Computed values

Within optB88-vdW//rev-vdW-DF2, CH3C(C)CH2_ads → CH3C(C)CH_ads + H_ads on aluminum-terminated RuAl(100) (remark: not checked against measurements) is found to have a ΔE_rxn (species adsorbed separately) of 0.30 eV.
Within ωB97M-V/C-PCM//B3LYP-D4, HF attack in aqueous solution that breaks the Si–Si bond of Si(OH)F-Si on a (100)-type edge of a ten-atom silicon cage passivated with hydrogen (3 further explicit waters, etchant at 1 mol/L, associative path) (remark: this method missed its lab check) is found to have a Gibbs free energy of the reactant complex relative to the separated reactants at 25 °C of 19.3 kJ/mol, a G_rel of the 1st TS (Si–F formation with 2-fold H transfer, 25 °C, separated reactants as reference) of 48.1 kJ/mol, a free-energy difference at 25 °C (first intermediate, an adduct, minus separated reactants) of 33.9 kJ/mol, a relative Gibbs energy of TS2 (Si-Si cleavage, 25 °C, separated reactants = 0) of 66.1 kJ/mol, a ΔG(IM2) relative to isolated reactants (bond cleaved, new group on central atom, T = 25 °C) of 55.8 kJ/mol and a free energy of the product complex with respect to the isolated reactants at 25 °C of -83.3 kJ/mol.
Within ωB97M-V//PBE0-D3(BJ), the gas-phase reaction SeHMe → Se + CH4 (remark: not checked against measurements) is found to have a ΔH_rxn at 298 K of 134.8 kJ/mol, a reaction free energy at 298 K and 1 bar of 106 kJ/mol, a reaction free energy at 500 K and 1 bar of 87 kJ/mol and a reaction free energy at 700 K and 1 bar of 68 kJ/mol.
Within HSE, an O vacancy with added 2 H near the interface of amorphous Al2O3 on amorphous InGaZn4O7 (0.4 Å into the amorphous Al2O3 from interface 2) (remark: one site in one model; the passivant doesn't stay bonded at the defect) is found to have a net magnetic moment (spin only) in charge state +4 of 0.00 Bohr magnetons.
Within transition-state theory on ωB97M-V//r2SCAN+rVV10, the reaction C7H18NO2Si* + H* → C3H9N + C4H10O2Si* at a full inhibitor layer of (3-aminopropyl)triethoxysilane (bound by APTES + H* → SiC7H18NO2* + C2H6O; 1.4 per nm²) on amorphous SiO2 with 4.1 OH/nm² (1.45 nm² cell) (remark: r2SCAN+rVV10 missed its lab check on layers' densities and losses; one patch of a glass that a learned potential made; the slab has a lower form) is found to have a log10 of the desorption rate constant of the gaseous product in s⁻¹ at 250 °C of 12.2.
Within optB88-vdW//rev-vdW-DF2, Zn(C2H5)(1,1,1,5,5,5-hexafluoro-2,4-pentanedionate) on the Ir(111) surface (hfac: hexafluoroacetylacetonate) (remark: the same calculation in rev-vdW-DF2 missed its lab check on binding energies; some starts fell apart, so it may be short-lived) is found to have an adsorption free energy in the harmonic approximation at 200 °C and 10 Pa of -1.00 eV, an adsorption free energy in the harmonic approximation at 300 °C and 10 Pa of -0.66 eV and an adsorption free energy in the harmonic approximation at 400 °C and 10 Pa of -0.32 eV.
Within r2SCAN+rVV10, polar orthorhombic (Pca21) Hf0.5Zr0.5O2 with Ti on 6.25% of the cation sites ((001) film at +1% biaxial strain, one quasi-random Hf15Zr15Ti2O64 cell, single domain, axis 1 the long one and 3 along the polarization as counted from fluorite) (remark: not checked against measurements) is found to have an elastic constant C11 of 266 GPa, an elastic constant C22 of 371 GPa, an elastic constant C33 of 362 GPa, an elastic constant C23 of 106 GPa, an elastic constant C13 of 63 GPa and an elastic constant C12 of 82 GPa.
Within LAK + Boltzmann transport with a constant mean free path, hexagonal Ir5 La1 (P6/mmm) (r2SCAN structure) (remark: the same calculation in r2SCAN missed its lab check) is found to have an ordinary RH at 295 K (H ∥ a, low-field limit, negative if electron-like) of 1.20 ×10⁻¹⁰ m³/C, a low-field ordinary RH (295 K, H ∥ c) of 2.35 ×10⁻¹⁰ m³/C and an ordinary ⟨RH⟩ (295 K, B → 0, orientation average) of 1.58 ×10⁻¹⁰ m³/C.
Within PBE0-D3(BJ), the gas-phase reaction HfCl3(NSi2H6) → HfCl3 + NSi2H6 (NSi2H6: disilylamido) is found to have a length of the Hf-N bond to the dissociating ligand before dissociation of 1.996 Å, a Wiberg-Mayer bond order to the leaving group (total) of 1.02, a compliance-based force constant of the bond that breaks of 296 N/m, a net Bader charge on the leaving group in the reactant of -0.54 e and a non-ZPE-corrected dissociation energy to fragments in their unrelaxed geometries of 511 kJ/mol.
Within scalar-relativistic LDA, an isolated pair of neutral Co and Kr atoms (lowest electronic state found, relative to the separate atoms) (remark: not checked against measurements) is found to have a pair potential V(r) at r = 1.2 Å of 40.72 eV, a pair potential V(r) at r = 1.3 Å of 25.63 eV, a pair potential V(r) at r = 1.4 Å of 15.96 eV, a pair potential V(r) at r = 1.5 Å of 9.593 eV, a pair potential V(r) at r = 1.6 Å of 5.575 eV and a pair potential V(r) at r = 1.8 Å of 1.617 eV.
the aqueous conversion of [Sn(C2H4O2)(OH)(H2O)2]⁺ (distorted seesaw, singlet, ligand bound by 1 carboxyl O, protonated at carboxyl O) to [Sn(C2H3O2)(H2O)3]⁺ (square pyramidal, singlet, ligand bound by 2 carboxyl O) (balanced by liquid water; ligand, in any protonation state: acetate) was studied in ωB97M-V/SMD//B3LYP-D4 with no outer waters (remark: not checked against measurements), where its ΔG° at 25 °C equals -13.5 kJ/mol.
Within r2SCAN+rVV10, one W atom on free-standing monolayer 1H-WSe2 with a vacancy of one W and all its six Se neighbours (at the transition state for passing through) is found to have a distance of the atom from the monolayer mid-plane of 0.24 Å, a Bader charge of W of 0.36 e, a Hirshfeld magnetic moment of W of 1.64 Bohr magnetons, a total magnetic moment of 0 Bohr magnetons, a minimum W-W distance of 2.94 Å and a ΔE_def(sheet) of 2.09 eV.